DFT results

[PBEsol] BaAg₂GaGe [I4mm, no. 107]: calculated E_gap = 0.00 eV
[LDA] C2F6S [P21/m], at 4 GPa: calculated E_gap = 4.38 eV